Calculated properties

According to GGA-PBEsol, O replacing F (2-fold site) in TiRb2F5 (space group P4/mmm) (1 in 20) has a DOS within ~0.4 eV of EF of 0.299 states/eV per atom, a spin polarization near the Fermi level of 94.00 %, a net spin magnetization integrated over the cell of 3 μB and a largest atomic spin magnetic moment of 0.669 μB.
At the GGA-PBEsol level, Sn replacing Al in Al4Ni2PtCo (space group I4/mmm) (1 in 16) shows a DOS within ~0.4 eV of EF of 0.513 states/eV per atom, a spin polarization near the Fermi level of -12.86 %, a net spin magnetization integrated over the cell of 3.08 μB and a largest atomic spin magnetic moment of 0.659 μB.
According to rVV10, ZnV4GeC2 (space group P-6m2) has a DOS within ~0.4 eV of EF of 0.666 states/eV per atom.
According to MS-PBEl, In5N2As3 (space group Imm2) has a DOS within ~0.4 eV of EF of 0.049 states/eV per atom.
At the GGA-PBEsol level, Al replacing Fe in Rh2FeSe4 (space group P-1) (1 in 4) (remark: doubtful: the moment doesn't fit the electron count, so bands are partly filled on this k-mesh) shows a DOS within ~0.4 eV of EF of 0.570 states/eV per atom, a spin polarization near the Fermi level of -2.82 %, a net spin magnetization integrated over the cell of 1.989 μB and a largest atomic spin magnetic moment of 2.320 μB.
According to GGA-PBEsol, Cu replacing Co (14-fold site) in Al5Co6Ge (space group Cmmm) (5.56% Cu) has a DOS within ~0.4 eV of EF of 0.542 states/eV per atom, a spin polarization near the Fermi level of 16.98 %, a net spin magnetization integrated over the cell of 4.662 μB and a largest atomic spin magnetic moment of 0.371 μB.
According to GGA-PBEsol, Co2Ge (space group Pnma) has a DOS within ~0.4 eV of EF of 1.117 states/eV per atom, a spin polarization near the Fermi level of -14.63 % and a largest atomic spin magnetic moment of 0.508 μB.
At the OFR2 level, Nb12VTaZr2 (space group Imm2) shows a DOS within ~0.4 eV of EF of 1.473 states/eV per atom.
According to HSE, Ag replacing Mg in AlPt2Mg (space group I4/mmm) (1 in 8) has a DOS within ~0.4 eV of EF of 0.193 states/eV per atom.
According to optPBE-vdW, Cd replacing Zn in AlZnY2 (space group Amm2) (1 in 6) has a DOS within ~0.4 eV of EF of 1.027 states/eV per atom.
At the r²SCAN+SOC level, a neutral Ti vacancy in Ti2ScSr3O9 (space group P-3m1) (30-atom cell) shows a DOS within ~0.4 eV of EF of 0.818 states/eV per atom.
According to HSEsol, marcasite-type RuN2 has a DOS within ~0.4 eV of EF of 0.246 states/eV per atom.
According to r²SCAN, neutral Pt on the Fe site in Ni4PtFe3 (space group R-3m) (32-atom cell) has a DOS within ~0.4 eV of EF of 0.788 states/eV per atom, a spin polarization near the Fermi level of -66.26 % and a largest atomic spin magnetic moment of 3.115 μB.
At the BEEF-vdW level, Y2Rh4AlGe3 (space group P-4m2) shows a DOS within ~0.4 eV of EF of 0.602 states/eV per atom.
At the r²SCAN level, Al8Au2Cu2Ca (space group C2/m) shows a DOS within ~0.4 eV of EF of 0.217 states/eV per atom.
According to r²SCAN+SOC, Al6Pt4Ba (space group P-6m2) has a DOS within ~0.4 eV of EF of 0.346 states/eV per atom.